Computed values

Compound; Symmetry; System; Method; Remark; Result
4H-SiC; P63mc; interstitial C next to interstitial O, 4H polytype, charge +1, spin 1/2, about Cs symmetry, nucleus: Si with 4 C at 1.86 to 1.88 Å, 2.76 Å from the atom with the most spin, mean of 2 alike; PBEsol on HSE06 geometries; -; net spin on the atom (in its Voronoi cell) 0.038 electrons
alpha-quartz SiO₂; No. 154; Ge–B defect pair (Ge_{Si}–B_{Si}), charge 0, spin 1/2, about C1 symmetry, nucleus: Si with 4 O at 1.61 to 1.62 Å, 3.65 Å from the atom with the most spin; DD-PBE0 on HSE06 geometries; -; net spin on the atom (in its Voronoi cell) 0.000 electrons
diamond cubic Si; Fd-3m; interstitial Cr, charge +1, spin 5/2, about Td symmetry, nucleus: Si with 4 Si at 2.33 to 2.42 Å and 1 Cr at 2.47 Å, 2.47 Å from the atom with the most spin, mean of 4 alike; PBEsol on HSE06 geometries; -; net spin on the atom (in its Voronoi cell) 0.129 electrons
β-Si₃N₄; -; Au on the Si site (Au_{Si}), charge 0, spin 1/2, about C1 symmetry, nucleus: Si with 4 N at 1.69 to 1.74 Å, 1.69 Å from the atom with the most spin, the higher in isotropic coupling's size of 2 such; HSE06 hybrid DFT; the ground state is unsure; "net spin on the atom (in its Voronoi cell) 0.005 electrons; net s spin on the atom (in its PAW sphere) -0.001 electrons; net p spin on the atom (in its PAW sphere) -0.001 electrons; net d spin on the atom (in its PAW sphere) 0.006 electrons"
monoclinic HfO₂; -; H–F defect pair (Hᵢ–F_{O}), charge +1, spin 1/2, on the O site with 3 Hf at a mean 2.08 Å, about C1 symmetry, nucleus: Hf with 7 O at 2.06 to 2.25 Å, 3.2 Å from the atom with the most spin; r2SCAN on HSE06 geometries; this charge is never the stable one; net spin on the atom (in its Voronoi cell) 0.149 electrons